DFT (LDA) predicts that wurtzite GaN alloyed with Mg and Si at 25% and 25% of the cation sites, respectively (zero pressure, one Ga24Mg12Si12N48 SQS) (remark: not checked against measurements) has a k_t² of 4.0 %.

DFT (PBEsol) gives wurtzite Al0.75Sc0.25N alloyed with Zn and Zr at 8.33% and 8.33% of the cation sites, respectively (zero pressure, one Al28Sc12Zr4Zn4N48 SQS) (remark: the same calculation in r2SCAN+rVV10 missed its lab check) a k_t² of 24.3 %.

DFT (LDA) gives wurtzite GaN alloyed with Ca and Ti at 25% and 25% of the cation sites, respectively (zero pressure, one Ga24Ca12Ti12N48 SQS) (remark: not checked against measurements) a k_t² of 9.9 %.

DFT (r2SCAN) predicts that wurtzite AlN alloyed with Mg and Zr at 16.7% and 16.7% of the cation sites, respectively ((0001) film, biaxial strain ε = +1%, one quasi-random cation arrangement in an Al32Mg8Zr8N48 cell) (remark: the same calculation in r2SCAN+rVV10 missed its lab check) has a k_t² of 21.4 %.

r²SCAN+rVV10 predicts that wurtzite Al0.75Sc0.25N:Ge with 12.5% cation-site substitution and 4.17% of cation sites vacant for charge compensation (zero pressure, one Al28Sc12Ge6N48 SQS) (remark: this method missed its lab check) has a k_t² of 12.7 %.

hybrid DFT (HSE06) predicts that wurtzite AlN alloyed with Sr and Sn at 12.5% and 12.5% of the cation sites, respectively (zero pressure, one Al36Sr6Sn6N48 SQS) (remark: the same calculation in r2SCAN+rVV10 missed its lab check) has a k_t² of 4.3 %.

DFT (LDA) predicts that Ga-doped wurtzite Al0.67Sc0.33N with Ga on 8.33% of cation sites ((0001) film, biaxial strain ε = -1%, one quasi-random cation arrangement in an Al28Sc16Ga4N48 cell) (remark: the same calculation in r2SCAN+rVV10 missed its lab check) has a k_t² of 17.8 %.

hybrid DFT (HSE06) predicts that wurtzite AlN with Sc on 50% of the cation sites, with the dopants filling whole columns along c (stress-free, Al24Sc24N48 cell) (remark: the same calculation in r2SCAN+rVV10 missed its lab check; functionals disagree widely) has a k_t² of 39.7 %.

DFT (PBEsol) predicts that wurtzite Al0.75Sc0.25N with La on 16.7% of the cation sites (stress-free, one quasi-random Al28Sc12La8N48 cell) (remark: the same calculation in r2SCAN+rVV10 missed its lab check) has a k_t² of 13.7 %.

DFT (PBEsol) predicts that arsenic-substituted Al0.67Sc0.33N in the wurtzite structure at an anion-site concentration of 2.08% (zero pressure, one Al32Sc16N47As SQS) (remark: the same calculation in r2SCAN+rVV10 missed its lab check) has a k_t² of 20.6 %.

hybrid DFT (HSE06) gives wurtzite GaN alloyed with Mg and Hf at 12.5% and 12.5% of the cation sites, respectively (zero pressure, one Ga36Mg6Hf6N48 SQS) (remark: not checked against measurements) a k_t² of 7.1 %.

DFT (r2SCAN) predicts that wurtzite AlN alloyed with Be and Ti at 25% and 25% of the cation sites, respectively (zero pressure, one Al24Be12Ti12N48 SQS) (remark: the same calculation in r2SCAN+rVV10 missed its lab check; linear only in small strains) has a k_t² of 13.7 %.

DFT (PBEsol) predicts that wurtzite ZnO:Si with 4.17% cation-site substitution and 4.17% of cation sites vacant for charge compensation (zero pressure, one Zn44Si2O48 SQS) (remark: not checked against measurements) has a k_t² of 6.7 %.

hybrid DFT (HSE06) predicts that Lu-doped wurtzite AlN with Lu on 50% of cation sites (zero pressure, one Al24Lu24N48 SQS) (remark: the same calculation in r2SCAN+rVV10 missed its lab check) has a k_t² of 26.5 %.

DFT (r2SCAN) gives B-doped wurtzite Al0.67Sc0.33N with B on 8.33% of cation sites ((0001) film, biaxial strain ε = 0%, one quasi-random cation arrangement in an Al28Sc16B4N48 cell) (remark: the same calculation in r2SCAN+rVV10 missed its lab check) a k_t² of 12.7 %.

DFT (PBEsol) predicts that Sc-doped wurtzite AlN with Sc on 41.7% of cation sites ((0001) film, biaxial strain ε = +1%, one quasi-random cation arrangement in an Al28Sc20N48 cell) (remark: the same calculation in r2SCAN+rVV10 missed its lab check; functionals disagree widely) has a k_t² of 44.3 %.